First-principles data

| crystal | space group | system | functional | remark | result |
|---|---|---|---|---|---|
| Mg2CuAl | P4mm, #99 | Ca_Mg (next to 1 Al, 4 Cu and 8 Mg), on 1 of 16 sublattice sites | rMS-RPBEl | - | D(E) averaged from about 0.4 eV below to about 0.4 eV above EF 0.345 states/eV per atom |
| thortveitite-type Sc2Ge2O7 | - | W_Sc, on 1 of 8 sublattice sites | PBE0 | - | calculated largest spacing between adjacent energy levels near the Fermi level 3.538 eV; calculated occupied-unoccupied gap 3.054 eV; total magnetization of the cell 3 Bohr magnetons; largest on-site spin moment 2.309 Bohr magnetons |
| ordered Ga0.2Al0.8P0.4As0.6 | I-4m2, #119 | - | HISS | - | calculated band gap Eg 2.45 eV |
| Ag2CuAsO4 | P1, #1 | H_O (site 3 of 4), on 1 of 16 sublattice sites | r²SCAN | - | d_avg (doped site to nearest atom) 1.571 Å; ΔV/V (per-atom volumes) 1.981 % |
| Y2CN2O2 | P-3m1 | (11-20) surface, 3.7 Å film | optB86b-vdW | doubtful: it includes the strain energy of another functional's geometry | surface energy per unit area 1.05 J/m^2 |
| CoTeI | Pmmn, #59 | V_I[0], 24-atom cell, μi = μi(pure element) | optB88-vdW | doubtful: it includes the strain energy of another functional's geometry | energy of formation 2.01 eV |
| BeHgZn2S4 (11-20) | R3m, #160 | 3.8 Å thick film | HSE | - | average nearest-neighbour interatomic distance 2.196 Å; z_max − z_min of the slab's atomic positions 2.702 Å; minimum interatomic distance 2.002 Å |
| Mg3HfIn4 | C2/m, #12 | Cd_Mg (next to 4 Hf and 8 In), on 1 of 12 sublattice sites | GGA-PBEsol | - | energy of substitution 0.18 eV |
| HfSbTe4 | C2/m, #12 | isolated sheet, 2 monolayers | rVV10 | - | calculated band gap Eg 0.00 eV |
| Nb6MnRh | Pm-3 | Ir substituting for Rh, 1 in 4 | HSE | - | energy of substitution -0.71 eV |
| BaMgPdAl (11-20) | R3m, #160 | 4.5 Å thick film | mBEEF | - | E_vac − EF 3.18 eV |
| Mg8Ga (001) | I4/mmm, #139 | 8.8 Å thick film | SOGGA | doubtful: it includes the strain energy of another functional's geometry | surface energy per unit area 0.86 J/m^2 |